First-principles data

1. alpha′-CoFe (110), 6.0 Å film: DFT-PBE work function φ 4.82 eV